DFT results

Mn in place of one Ru atom 2.3 Å below the stepped Ru(10-15) surface | rev-vdW-DF2 (remark: this method missed its lab check on pure metals; its moment differs between functionals, so its structure may too) | formation energy of substitutional Mn with respect to an isolated Mn atom and elemental solid Ru -4.16 eV | seg. energy (ref. like site at depth 3.9 Å, negative favors this site) -0.26 eV
Sc_Si defect 2.3 Å beneath the Mo/Si-terminated tetragonal MoSi₂(110) surface | BEEF-vdW on rescaled rev-vdW-DF2 geometries (remark: the same calculation in rev-vdW-DF2 missed its lab check on pure metals) | energy to replace one silicon atom with scandium using the elemental solids as reservoirs 1.09 eV | seg. energy (ref. like site at depth 4.5 Å, negative favors this site) -0.09 eV
single Sn-for-Ti substitution 4.6 Å deep in the Si/Ti-terminated C54-TiSi₂(131) slab, axes a < b < c | r2SCAN+rVV10 on rescaled rev-vdW-DF2 geometries (remark: the same calculation in rev-vdW-DF2 missed its lab check on pure metals) | energy change on replacing one titanium atom with tin (source: solid α-tin, sink: solid titanium) 4.39 eV
one Ag solute atom at a substitutional site 2.0 Å under the FM Ni(111) surface | RPBE on rescaled rev-vdW-DF2 geometries (remark: the same calculation in rev-vdW-DF2 missed its lab check on pure metals) | ΔE for host + Ag(s) → host with Ag replacing one Ni + Ni(s, ferromagnetic) 1.19 eV | seg. energy (ref. like site at depth 4.0 Å, negative favors this site) 0.01 eV
Hf in place of one Si atom 1.9 Å below the Co/Si-terminated CoSi2(110) surface | RPBE on rescaled rev-vdW-DF2 geometries (remark: the same calculation in rev-vdW-DF2 missed its lab check on pure metals) | energy to replace one silicon atom with hafnium using the elemental solids as reservoirs 0.19 eV | seg. energy (ref. like site at depth 3.8 Å, negative favors this site) -0.13 eV
Zn in place of one Ti atom 5.1 Å below the Si/Ti-terminated TiSi(210) surface, axes b < c < a | BEEF-vdW on rescaled rev-vdW-DF2 geometries (remark: the same calculation in rev-vdW-DF2 missed its lab check on pure metals) | energy to replace one titanium atom with zinc using the elemental solids as reservoirs 3.15 eV